Computed values

Formula	Space group	Method	Calculated band-gap energy [eV]
CsPaO₃	Pm3̄m	hybrid DFT (HSE06)	4.80